Ra2Cu3O4Br2 [I4/mmm, #139] by DFT (r2SCAN) → nearest neighbours (Cu–O) 1.91 Å, nearest neighbours (Ra–O) 2.87 Å, nearest neighbours (Ra–Br) 3.37 Å
AgBi3O6 [P2/m, #10] by DFT (r2SCAN) → nearest neighbours (Ag–O) 2.00 Å, nearest neighbours (Bi–O) 2.23 Å